r2SCAN gives Si on Hf's site next to interstitial Cu in monoclinic HfO2 (P21/c) (charge +3) an atoms-in-molecules (AIM) charge of one hafnium atom 3.2 Å from the defect's center of 2.66 e, an atoms-in-molecules (AIM) charge of one hafnium atom 3.3 Å from the defect's center of 2.65 e, an atoms-in-molecules (AIM) charge of one hafnium atom 3.4 Å from the defect's center of 2.67 e, an atoms-in-molecules (AIM) charge of one oxygen atom 3.7 Å from the defect's center of -1.36 e, an atoms-in-molecules (AIM) charge of one hafnium atom 3.9 Å from the defect's center of 2.64 e and an atoms-in-molecules (AIM) charge of one hafnium atom 4.1 Å from the defect's center of 2.67 e.